Calculations on BeMg2S3 (Imm2) with DFT-r2SCAN yield a magnetic moment per atom of 0.00 μ_B/atom. Calculations on HfSe (P4/nmm) with r²SCAN+D4 yield a magnetic moment per atom of 0.00 μ_B/atom.